Computed values

Q: What does AM05 give for Ni2OS in P-6m2 (at 10 GPa)?
A: The electronic DOS in a window of about ±0.2 eV centered on the Fermi energy is 0.519 states/eV per atom.